First-principles data

Within r2SCAN+rVV10, an inhibitor layer of dichlorodimethylsilane (bound by SiMe2Cl2 + H* → SiC2H6Cl* + HCl) on amorphous HfO2 with 6.7 OH/nm² (in-plane cell area 1.19 nm², areal density of 0.8 molecules/nm²) (remark: one patch of a glass that a learned potential made) is found to have a vacuum-aligned highest occupied level of the slab of -6.06 eV and a lowest unoccupied level of the slab relative to vacuum of -1.77 eV.